r2SCAN, against HSE06's band edges predicts that nitrogen on the oxygen site (N$_\text{O}$) in zircon-type O$_4$ScV has a defect capture barrier E$_b$ (classical) of 0.53 eV and an acceptor-related emission peak energy of 1.34 eV.